crystal & symmetry & functional & result \\
\hline
Sc4RhIr2Ga & R-3m & r2SCAN meta-GGA & average Bader charge of Sc 1.59 e; average Bader charge of Rh -1.36 e; average Bader charge of Ir -2.13 e; average Bader charge of Ga -0.75 e \\
γ-glycine (C2H5O2N) & - & r2SCAN+rVV10 & B/G 2.14; longitudinal speed of sound 5.59 km/s; transverse elastic wave velocity vt 3.00 km/s; vm 3.35 km/s; θD 510 K; amorphous limit of the lattice thermal conductivity 1.7 W m⁻¹ K⁻¹ \\